Within PBEsol ΔSCF on r2SCAN geometries, the W_Hf–V_O complex in ZrHfO4 [Pc] (polar orthorhombic phase, Hf and Zr in alternate (001) planes, charge -2, on the O site with 2 Zr at 2.04 to 2.16 Å and 1 Hf at 2.13 Å, atom: W with 5 O at 2.04 to 2.36 Å and 1 Zr at 2.70 Å, part of the defect) (remark: such values missed their lab check, which had only other elements) is found to have a core-level W 4f binding-energy shift (relative to W on Hf's site at charge +2) of -4.78 eV. H_i in a-In-Ga-Sn-O (In:Ga:Sn = 4:1:1) (sample #5, 155 atoms) was studied in HISS (remark: a learned potential made the glass; not checked against measurements), where its transition level below conduction band (+1/-1, between each charge's most stable site, counting only the hydride at -1) equals -0.98 eV and its transition level below conduction band (+1/-1, between each charge's most stable site) equals -0.86 eV. Within HISS, the Ti_Ga–V_O complex in beta-Ga2O3 (with the Ga site 6-coordinated by O (⟨d⟩ = 2.00 Å) and the O site 4-coordinated by Ga (⟨d⟩ = 2.01 Å), net spin moment 0 μ_B at q = +3, 1 μ_B at q = +2) (remark: one charge is never the lowest (negative U); the pair isn't bound at some charges; such barriers missed their lab check, and real ones can be far lower) is found to have a Marcus capture barrier (electron capture at charge +3) of 0.25 eV. Within ωB97M-V//r2SCAN+rVV10, CH4/β-Si3N4(10-10) with 4.5 NH2 and 4.5 NH per nm² (molecular adsorption, coverage 0.76 nm⁻²) (remark: not checked against measurements) is found to have an adsorption energy (negative if bound) of -0.22 eV. Within DD-PBE0 on HSE06 geometries, a defect pair of an As substitutional on Si and a vanadium substitutional on Si in 4H-SiC (4H polytype, charge 0, spin 1, on the hexagonal site of Si and the quasi-cubic site of Si, about Cs symmetry, nucleus: Si with 4 C at 1.84 to 1.90 Å, 3.1 Å from the atom with the most spin, mean of 2 alike) (remark: the isotropic part lacks core polarization) is found to have an isotropic ²⁹Si hyperfine coupling a of -14.8 MHz and an axial ²⁹Si hyperfine coupling b (A∥ = a + 2b) of -0.95 MHz. The reaction O-H* + Zr(MeCp)2Me(OMe) → O-Zr(MeCp)2Me* + MeOH (first ligand exchange) on hydroxylated m-ZrO2(-111) with 4.5 bridging OH per nm² (slab area 1.33 nm² per cell) was studied in RPBE//r2SCAN+rVV10 (remark: not checked against measurements; includes a rearrangement of the surface), where its adsorption energy before reaction (negative if bound) equals 1.02 eV. Within r2SCAN+rVV10, a (111) superlattice of perovskite CaTiO3 and CaHfO3 (3 and 1 cation planes in turn, stress-free, space group P21/c, pseudocubic axes a ≤ b ≤ c) (remark: this method missed its lab check) is found to have a soft-mode frequency along a of 130 cm-1, a soft-mode frequency along b of 108 cm-1, a soft-mode frequency along c of 108 cm-1, a soft-mode share of the ionic permittivity along a of 0.30, a soft-mode share of the ionic permittivity along b of 0.33 and a soft-mode share of the ionic permittivity along c of 0.33. NaCl [Fm-3m] (under [111] uniaxial tensile stress) was studied in r²SCAN (remark: past the first instability in r2SCAN), where its volume change (at 22.5% tensile strain) equals 14.3 %, its volume change (at 25% tensile strain) equals 16.4 %, its volume change (at 27.5% tensile strain) equals 18.9 %, its volume change (at 30% tensile strain) equals 21.6 %, its volume change (at 32.5% tensile strain) equals 24.4 % and its volume change (at 35% tensile strain) equals 27.3 %. a 4-layer stack of GaS in AbbA CaaC AbbA BaaB stacking (sites lettered from the bottom, anions in capitals) was studied in rev-vdW-DF2 (remark: not checked against measurements), where its lattice constant (fixed at the lone layer's) equals 3.600 Å, its electrostatic potential step (vacuum above minus below) equals -0.8 mV and its out-of-plane 2D polarization (positive upward) equals -0.007 pC/m. Within HSE06 on r2SCAN geometries, an O atom (bonded to 1 In and 2 Ga; 2.32 Å from the defect) at interstitial H (charge -1; as a hydroxyl; nearest metals In at 2.4 Å, Ga at 2.4 Å, In at 2.6 Å, In at 2.6 Å and In at 3.1 Å) in amorphous In-Ga-O with In:Ga = 2:1 (remark: such values missed their lab check; a learned potential made the glass; metals trap two of the electrons, and in HSE06 such forms are almost never as stable as charge +1; includes a lasting rearrangement of the glass) is found to have a quadrupole coupling C_Q of ¹⁷O of 6.05 MHz. Within HISS, the C_O–V_O complex in monoclinic HfO2 (at O sites with 4 Hf neighbors (average 2.20 Å) and 3 Hf neighbors (average 2.08 Å), spin moment 0 μB in the +2 charge state and 1 μB in the +1 charge state, with the +2 charge state in a metastable structure) (remark: one charge is never the lowest (negative U); a lower electronic state was found; the carrier changes its orbital on the way; one vibration describes it poorly; the host also self-traps holes; such barriers missed their lab check, and real ones can be far lower) is found to have a classical capture barrier from the configuration-coordinate curves (hole capture at charge +1) of 0.26 eV. Within a mean-field microkinetic model on RPBE//rev-vdW-DF2 (worse than guessing on published processes), thermal ALD of W on W(110) from WCl6, then CH3OH (doses: 10 Pa for 2 s then 100 Pa for 10 s, with 5 s purges) (remark: this model missed its lab check; saturation is unsure, as dense layers rebuild the surface; no growth of W, with solid WCl2 favoured; that may be false, as this functional puts deposition too far uphill) is found to have a net W growth per cycle (100 °C) of 0.00 atoms/nm² and a net W growth per cycle (200 °C) of 0.00 atoms/nm².